First-principles data

We ran r²SCAN on Sr_Ti in delta′-Ti₂N (1/20 substitution) and found that its ΔE_sub is 4.3 eV.
When Ba₃SrCu₂Si₄O₁₄ in Cm is calculated with HSE, the formation energy per atom is -2.7 eV atom⁻¹.
When Zr_Hf (12-fold site) in Hf₆VAs₂ in P31m (1/18 substitution) is calculated with r²SCAN, the density of electronic states g(E) within roughly 0.4 eV on either side of the Fermi level is 0.715 states/eV per atom.
When a TaP(100) slab in I4₁md (t_film = 6.6 Å) is calculated with r²SCAN, the E_surf is 2.8 J/m^2.
When a Pd₂AuBi₄(101̄1) slab in R3̄m (t_film = 7.8 Å) is calculated with HSE, the density of electronic states g(E) within roughly 0.2 eV on either side of the Fermi level is 0.249 states/eV per atom.
We ran HISS+SOC on a sheet of InAlS3 in C2/m (1 layer) and found that its valence band maximum below the vacuum level is 8.1 eV.
We ran r²SCAN on W_Hf in HfZrTi₂N₄ in R3̄m (1/4 substitution) and found that its ΔE_sub is 3.6 eV.
We ran HISS on a BaMn₂Ge₂(101) slab in I4/mmm (t_film = 3.8 Å) and found that its calculated VBM–CBM gap is 0.0 eV.